According to harmonic transition-state theory on r2SCAN+rVV10//rev-vdW-DF2, the reaction Mo(CO)6* → Mo(CO)5* + CO* on Mo(110) precovered with 11.4 O per nm² (1.75 nm² cell) (remark: the same calculation in rev-vdW-DF2 missed its lab check on clean surfaces' barriers; the layer rearranges into a higher form than its reference, and a lower one may exist; the layer has a lower arrangement that the search missed; may be too fast, as any rise to the separated fragments isn't counted) has a 200 °C forward rate constant, log10(k/s⁻¹) of 6.1, a 300 °C forward rate constant, log10(k/s⁻¹) of 7.2 and a 400 °C forward rate constant, log10(k/s⁻¹) of 8.0.
According to harmonic transition-state theory on RPBE//rev-vdW-DF2, the reaction Ru(EtCp)2* + O* → Ru(EtCp)* + cyclo[C(CH2CH3)(O)CHCHCHCH]* on Ru(0001) precovered with 5.0 O per nm² (A = 1.59 nm²) (remark: DFT didn't follow the whole path; may be too fast, as any rise to the separated fragments isn't counted) has a log10 of the forward reaction rate per site in s⁻¹ at unit coverages and 200 °C of -13.3, a log10 of the forward reaction rate per site in s⁻¹ at unit coverages and 300 °C of -8.8 and a log10 of the forward reaction rate per site in s⁻¹ at unit coverages and 400 °C of -5.7.